* wurtzite ZnS (space group P63mc), C substituting for Zn, 1 in 24: DFT-r2SCAN energy of substitution 6.79 eV
* BaZn₅ (space group #63), Cd at the Zn position (Cd_Zn) (site 2 of 3), 1 of 20 replaced: DFT-PBEsol energy of substitution 0.24 eV
* Ba₂UCuO₆ (space group #87), H at the O position (H_O) (4-fold site), 1 of 18 replaced: DFT-PBEsol energy of substitution 3.06 eV
* Nb₅As₄ (space group #87), Cr at the Nb position (Cr_Nb) (12-fold site), 1 of 15 replaced: MACE-MPA-0 (machine-learned potential) energy of substitution 1.17 eV
* InGaAl₂P₄ (space group #38), Ti at the In position (Ti_In), 1 of 4 replaced: DFT-HSE06 (remark: doubtful: it includes the strain energy of another functional's geometry) energy of substitution -0.38 eV
* Ca₆As₃O₂ (space group #69), Sb at the As position (Sb_As) (8-fold site), 1 of 9 replaced: DFT (LDA) (remark: doubtful: it includes the strain energy of another functional's geometry) energy of substitution 0.75 eV
* Ta2Nb4As3P3 (space group Cm), W substituting for Nb (site 1 of 4), 1 in 12: DFT-PBEsol energy of substitution 1.26 eV
* B2 PdIn, Mn at the In position (Mn_In), 1 of 16 replaced: r²SCAN+rVV10 (remark: doubtful) energy of substitution -0.04 eV
* W7Mo (space group R-3m), Ta substituting for Mo, 1 in 4: optB86b-vdW (remark: doubtful: it includes the strain energy of another functional's geometry) energy of substitution -0.51 eV
* D022 NbPd₃ (space group #139), Au at the Pd position (Au_Pd) (site 1 of 2), 1 of 27 replaced: MS-PBEl (remark: doubtful: it includes the strain energy of another functional's geometry) energy of substitution 0.26 eV
* NaVO₂F₂ (space group #4), Pb at the Na position (Pb_Na), 1 of 4 replaced: DFT-PBEsol energy of substitution 1.73 eV
* BaAu2GaGe (space group Cmme), In substituting for Ga, 1 in 6: r²SCAN+SOC (remark: doubtful: it includes the strain energy of another functional's geometry) energy of substitution 0.02 eV